Calculated properties

DFT (r2SCAN) run on shimazakiite-4O (Ca2B2O5), (100) slab, top layer CaO2 (out of Ca2BO4), then B, half a layer of O, BO (out of Ca2BO4), Ca2O3 (out of Ca2BO4), B, half a layer of O, CaBO2 (out of Ca2BO4) and Ca2BO4 finished: ESS − EV (filled surface states) = 0.26 eV, unoccupied surface-state depth (Ec − Ess) = 0.50 eV, tensile surface stress τ averaged over in-plane directions = 0.3 N/m
DFT (r2SCAN) run on In6MoO12 (R-3), (10-11) surface, ending in InO2 over In finished: ESS − EV (filled surface states) = 0.48 eV, tensile surface stress τ averaged over in-plane directions = -1.2 N/m
DFT (r2SCAN) run on Zn2Ge3O8 (P4332), (100) surface, ending in half a plane of Zn over Ge3O8, 2 Zn, Ge3O8, 2 Zn, Ge3O8, 2 Zn and Ge3O8 finished: ESS − EV (filled surface states) = 0.70 eV, tensile surface stress τ averaged over in-plane directions = 0.2 N/m
DFT (r2SCAN) run on Ca6MnN5 (P63/mcm), (10-12) surface, ending in Ca over N finished: ESS − EV (filled surface states) = 0.26 eV, unoccupied surface-state depth (Ec − Ess) = 0.42 eV, tensile surface stress τ averaged over in-plane directions = 0.8 N/m
r2SCAN+U run on SrMo2O16P4 (No. 14), (100) slab, top layer O, then half a layer of O, O, Mo and P finished: ESS − EV (filled surface states) = 0.15 eV, tensile surface stress τ averaged over in-plane directions = -0.7 N/m
r2SCAN+U run on CrLaTeO6 (No. 163), (10-12) slab, top layer 2 O, then 2 O and CrTe finished: ESS − EV (filled surface states) = 1.14 eV, unoccupied surface-state depth (Ec − Ess) = 1.05 eV, tensile surface stress τ averaged over in-plane directions = 1.0 N/m
DFT (r2SCAN) run on SnCaO3 (No. 148), (10-14) slab, top layer O, then 2 O finished: ESS − EV (filled surface states) = 0.76 eV, tensile surface stress τ averaged over in-plane directions = 1.5 N/m
DFT (r2SCAN) run on ZnLiKP2O7 (No. 26), (110) slab, top layer half a layer of K, then 2 O finished: ESS − EV (filled surface states) = 0.48 eV, unoccupied surface-state depth (Ec − Ess) = 0.19 eV, tensile surface stress τ averaged over in-plane directions = 0.0 N/m
DFT (r2SCAN) run on MoSr3N4 (No. 15), (001) slab, top layer Sr, then N finished: ESS − EV (filled surface states) = 0.15 eV, unoccupied surface-state depth (Ec − Ess) = 0.13 eV, tensile surface stress τ averaged over in-plane directions = 1.0 N/m
r2SCAN+rVV10 run on InMg2AgTe4 (No. 121), (101) slab, top layer half a layer of Ag, then Te finished: ESS − EV (filled surface states) = 0.24 eV, tensile surface stress τ averaged over in-plane directions = 0.0 N/m
DFT (r2SCAN) run on InGa2N3 (Cmc21), (310) surface, ending in InGa2N2 over N finished: ESS − EV (filled surface states) = 0.10 eV, unoccupied surface-state depth (Ec − Ess) = 0.11 eV, tensile surface stress τ averaged over in-plane directions = -1.2 N/m
DFT (r2SCAN) run on ScY3O6 (No. 148), (14-50) slab, top layer O, then Y3O5 finished: ESS − EV (filled surface states) = 0.88 eV, unoccupied surface-state depth (Ec − Ess) = 1.31 eV, tensile surface stress τ averaged over in-plane directions = 0.6 N/m
DFT (r2SCAN) run on Na3SbO4 (No. 13), (10-1) slab, top layer O, then O and Na3Sb finished: ESS − EV (filled surface states) = 0.11 eV, tensile surface stress τ averaged over in-plane directions = 1.3 N/m
DFT (r2SCAN) run on ZnMg3O4 (No. 166), (01-12) slab, top layer half a layer of O, then half a layer of Mg, half a layer of O and MgZn finished: ESS − EV (filled surface states) = 1.57 eV, unoccupied surface-state depth (Ec − Ess) = 0.59 eV, tensile surface stress τ averaged over in-plane directions = 0.0 N/m
DFT (r2SCAN) run on ZnSO4·H2O (No. 15), (11-1) slab, top layer O, then SOH finished: ESS − EV (filled surface states) = 0.73 eV, unoccupied surface-state depth (Ec − Ess) = 0.13 eV, tensile surface stress τ averaged over in-plane directions = 0.5 N/m
r2SCAN+rVV10 run on Na4Ge2Se5 (No. 2), (100) slab, top layer half a layer of Na, then Se and Na finished: ESS − EV (filled surface states) = 0.20 eV, tensile surface stress τ averaged over in-plane directions = 0.0 N/m
DFT (r2SCAN) run on Pr6N3S4Br (No. 62), (101) slab, top layer S (out of PrNS), then Pr, Pr, S, N, Pr2NS2, S, Pr, PrN (out of PrNS) and Pr (remark: 4f levels left out) finished: ESS − EV (filled surface states) = 0.26 eV, tensile surface stress τ averaged over in-plane directions = -0.2 N/m
DFT (r2SCAN) run on rutile SnO2 (No. 136), (101) slab, top layer O, then Sn finished: ESS − EV (filled surface states) = 0.27 eV, unoccupied surface-state depth (Ec − Ess) = 0.17 eV, tensile surface stress τ averaged over in-plane directions = 2.9 N/m
DFT (r2SCAN) run on LaAuO3 (Pbcm), (110) surface, ending in 2 O over La finished: ESS − EV (filled surface states) = 0.35 eV, tensile surface stress τ averaged over in-plane directions = -0.1 N/m
r2SCAN+U run on PtMnF6 (No. 148), (0001) slab, top layer half a layer of Mn, then 3 F finished: ESS − EV (filled surface states) = 0.43 eV, tensile surface stress τ averaged over in-plane directions = -1.0 N/m
DFT (r2SCAN) run on γ-Ca2SiO4 (No. 62), (010) slab, top layer half a layer of Ca, then O finished: ESS − EV (filled surface states) = 0.63 eV, unoccupied surface-state depth (Ec − Ess) = 0.79 eV, tensile surface stress τ averaged over in-plane directions = 1.2 N/m
DFT (r2SCAN) run on GaAsO4 (No. 20), (110) slab, top layer GaO, then O finished: ESS − EV (filled surface states) = 0.20 eV, tensile surface stress τ averaged over in-plane directions = -0.4 N/m
r2SCAN+U run on V2Ni3O8 (No. 64), (010) slab, top layer half a layer of O, then NiVO2 finished: ESS − EV (filled surface states) = 0.18 eV, unoccupied surface-state depth (Ec − Ess) = 0.24 eV, tensile surface stress τ averaged over in-plane directions = -0.1 N/m
DFT (r2SCAN) run on GdScO3 (P63/mmc), (10-10) surface, ending in ScO2 over Gd2O2 finished: ESS − EV (filled surface states) = 0.13 eV, unoccupied surface-state depth (Ec − Ess) = 0.18 eV, tensile surface stress τ averaged over in-plane directions = 1.4 N/m
r2SCAN+rVV10 run on C20H28N8Na2NiO6 (No. 2), (001) slab, top layer N (out of CN), then half a layer of H, C (out of CN), half a layer of H, C, N (out of CN), half a layer of H, H, C, N, C (out of CN) and H finished: ESS − EV (filled surface states) = 0.11 eV, tensile surface stress τ averaged over in-plane directions = 0.0 N/m
DFT (r2SCAN) run on TiGa4O8 (No. 12), (20-1) slab, top layer O, then Ga finished: ESS − EV (filled surface states) = 0.85 eV, tensile surface stress τ averaged over in-plane directions = 1.5 N/m
DFT (r2SCAN) run on AlCs3Ge2O7 (No. 15), (110) slab, top layer half a layer of Cs4O2, then Ge finished: ESS − EV (filled surface states) = 0.24 eV, tensile surface stress τ averaged over in-plane directions = 0.3 N/m
DFT (r2SCAN) run on Ho4Ba3O9 (No. 155), (10-11) slab, top layer O, then O and Ba (remark: 4f levels left out) finished: ESS − EV (filled surface states) = 0.18 eV, unoccupied surface-state depth (Ec − Ess) = 0.52 eV, tensile surface stress τ averaged over in-plane directions = 0.7 N/m
DFT (r2SCAN) run on Sr3Ge2B6O16 (P-1), (001) surface, ending in half a plane of O over GeO, half a plane of O and BO finished: ESS − EV (filled surface states) = 2.51 eV, tensile surface stress τ averaged over in-plane directions = 0.7 N/m
DFT (r2SCAN) run on InLaO3 (No. 194), (10-11) slab, top layer half a layer of La, then 2 O finished: ESS − EV (filled surface states) = 0.25 eV, tensile surface stress τ averaged over in-plane directions = 0.1 N/m
DFT (r2SCAN) run on Na2Mg2FeH8 (Pbam), (100) surface, ending in 2 H over H finished: ESS − EV (filled surface states) = 0.50 eV, tensile surface stress τ averaged over in-plane directions = 0.1 N/m
DFT (r2SCAN) run on cubic spinel In2ZnO4, (110) slab, top layer half a layer of InO2, then ZnInO2 finished: ESS − EV (filled surface states) = 0.85 eV, tensile surface stress τ averaged over in-plane directions = -0.4 N/m